Simulation summary

GGA-PBEsol gives the (11-20) surface of AlNbCN (P3m1) (4.8 Å film) a surface formation energy of 1.76 J/m2.
vdW-DF2 gives Rh4InSn6 (I-42m) a density of states N(E) averaged over approximately E_F ± 0.4 eV of 0.395 states/eV per atom.
GGA-PBEsol predicts that Sn2GeTe3Se (Cm) has a density of states N(E) averaged over approximately E_F ± 0.4 eV of 0.383 states/eV per atom, a Voigt–Reuss–Hill shear modulus of 14.71 GPa, a Hill-averaged Young's modulus of 38.73 GPa, a highest phonon frequency at q = 0 for the cell used in the calculation of 184.0 cm⁻¹, an energy relative to the composition-weighted average of Sn2GeTe4 and Sn2GeSe4 in their C2/m forms of 0.158 meV/atom and a VRH Poisson's ratio of 0.317.
r²SCAN gives a Ga-for-Ge substitution (Ga_Ge) (site 4 of 6) in Ge3C4 (Cm) (substitution level 1/18) a b-axis length of 2.703 Å, a length of lattice vector c of 10.72 Å and a ΔV_atom/V_atom of -0.001 %.
MS-PBEl gives a Mg5In4Al(110) slab (P4/mmm) (slab thickness = 6.8 Å) (remark: doubtful: it includes the strain energy of another functional's geometry) a surface formation energy of 0.65 J/m2.
HSE predicts that a neutral Pt-on-Cu antisite in HfPt6Cu (P4/mmm) (32-atom cell, from the pure elements) (remark: doubtful: it includes the strain energy of another functional's geometry) has a formation energy of 0.62 eV.
MACE-MPA-0 (machine-learned potential) gives KFeCl4 (P21/c) a Voigt–Reuss–Hill shear modulus of 3.95 GPa, a Hill-averaged Young's modulus of 10.46 GPa, a VRH Poisson's ratio of 0.325, a polycrystalline longitudinal sound velocity of 2.706 km s⁻¹, a polycrystalline transverse sound velocity of 1.378 km s⁻¹ and a Debye temperature derived from elastic moduli of 145.5 K.
WC predicts that the (100) surface of PbSn2Te3 (Immm) (6.7 Å film) (remark: doubtful) has a work function Φ of 4.23 eV.
DFT-LDA predicts that Sr4Ni4Sn2Si5Ge (Cm) has a density of states N(E) averaged over approximately E_F ± 0.4 eV of 0.468 states/eV per atom.
PET-OMat-S (machine-learned potential) predicts that I substituting for Cl in KAgOsCl6 (P312) (1 in 18) has a substitutional energy of 0.86 eV.
HSE predicts that a Se-for-S substitution (Se_S) in Ag4TeO4S (P213) (substitution level 1/4) has a substitutional energy of 3.30 eV.
GGA-PBEsol gives Sc2SbTe (R-3m) a density of states N(E) averaged over approximately E_F ± 0.2 eV of 0.507 states/eV per atom, a Fermi velocity averaged over the Fermi surface of 5.007 10⁵ m/s, a Voigt–Reuss–Hill shear modulus of 38.62 GPa, a Hill-averaged Young's modulus of 97.82 GPa, a stiffness matrix element C11 of 119.2 GPa and a stiffness matrix element C12 of 37.83 GPa.
HSE predicts that neutral antisite Pd on the Ta sublattice (Pd_Ta) in TaPd6Zn (P4/mmm) (32-atom supercell) has a density of states N(E) averaged over approximately E_F ± 0.4 eV of 0.500 states/eV per atom.
GGA-PBEsol gives MgZrRuRh (F-43m) a density of states N(E) averaged over approximately E_F ± 0.4 eV of 0.562 states/eV per atom.
PET-OMat-S (machine-learned potential) gives Se substituting for Sb (site 5 of 5) in Ga5AlPSb5 (P1) (1 in 10) a substitutional energy of -0.67 eV.
WC predicts that Ba6PdAg5 (C2/m) has a density of states N(E) averaged over approximately E_F ± 0.4 eV of 0.780 states/eV per atom.
r²SCAN predicts that MgIrSn (P4/nmm) has a K_0 of 96 GPa.
PET-MAD-S 1.6 (machine-learned potential) predicts that a Zn-for-Au substitution (Zn_Au) in AuCu4Sn3 (Pmm2) (substitution level 1/4) has a substitutional energy of -0.03 eV.
HSE predicts that the (110) surface of ScAuAg (P4/mmm) (5.0 Å film) has a work function Φ of 3.76 eV.
EV93 predicts that RhNiCu2 (I-4m2) has a density of states N(E) averaged over approximately E_F ± 0.4 eV of 1.042 states/eV per atom, a spin polarisation in the vicinity of the Fermi level of -36.40 % and a maximum spin magnetic moment on a single atom of 0.626 Bohr magnetons.
r²SCAN gives an YCo2AlC(100) slab (Cmcm) (slab thickness = 7.6 Å) a density of states N(E) averaged over approximately E_F ± 0.2 eV of 0.729 states/eV per atom.
r2SCAN+rVV10 predicts that Sr3Pt (P6322) has a formation enthalpy of -0.53 eV/atom.
GGA-PBEsol gives a (10-10) film of ScZr2N3 (approximately 11 Å thick, {211} in cubic notation) a work function Φ of 3.99 eV.
rev-vdW-DF2 predicts that an Au2Bi3(0001) slab (P63/mmc) (slab thickness = 20.0 Å) has a density of states N(E) averaged over approximately E_F ± 0.2 eV of 0.525 states/eV per atom.
PBEsol+DMFT gives a Fe-for-Pt substitution (Fe_Pt) (next to 12 Pt) in MgPt7 (Fm-3m) (3.57% Fe doping) a largest paramagnetic-state d-shell local moment at long times of 2.698 Bohr magnetons and a max. d-shell μ_inst of 2.907 Bohr magnetons.
HSE gives a Bi-for-Ti substitution (Bi_Ti) (5-fold site) in bronze-phase TiO2 (substitution level 1/12) an a of 12.27 Å, a b-axis length of 3.757 Å, a length of lattice vector c of 6.628 Å, a mean distance between the dopant and its 5 nearest neighbours of 2.123 Å and a ΔV_atom/V_atom of 3.637 %.
HSE predicts that CuCoS2 (P21/m) has a calculated bandgap energy of 1.10 eV.
r²SCAN predicts that the (001) surface of Ti2V2C3 (C2/m) (9.9 Å film) has a spin polarisation in the vicinity of the Fermi level of 28.20 % and a maximum spin magnetic moment on a single atom of 1.031 Bohr magnetons.
r²SCAN gives a neutral Sb self-interstitial (Sb_i) in InGaAsSb (I212121) (32-atom supercell) a calculated electronic gap between occupied and empty levels of 0.000 eV.
HSE gives a Co-for-Mn substitution (Co_Mn) in a sheet of Ca2MnI6 (substitution level 1/4) a calculated widest gap in the density of states around E_F of 3.214 eV, a calculated electronic gap between occupied and empty levels of 3.214 eV, a M_tot per cell of 18 Bohr magnetons and a maximum spin magnetic moment on a single atom of 4.725 Bohr magnetons.
r²SCAN gives an InGaP2(110) slab (Pmc21) (slab thickness = 10.3 Å) an ionisation energy of 5.39 eV.
r²SCAN predicts that a neutral Mo self-interstitial (Mo_i) in MoPt2Si3 (Pmc21) (24-atom supercell) has a maximum atomic displacement in the host lattice of 0.359 Å.